Computed values

We ran Boltzmann equation in r²SCAN on calcium tellurite in P21 and found that its fractional contribution of intermode tunnelling to κ_ph at room temperature from the phonon Boltzmann equation in r2SCAN is 39.10 %, its lattice thermal conductivity anisotropy ratio κ_max/κ_min at room temperature (BTE, r2SCAN) is 1.96, its r2SCAN BTE phonon thermal conductivity κ_ph in the direction of poorest heat conduction at room temperature is 0.65 W m-1 K-1, its mean ratio of phonon line width to phonon frequency at room temperature (DFT-BTE, r2SCAN) is 6.29 % and its average κ_L (r2SCAN, 300 K) is 1.03 W m-1 K-1.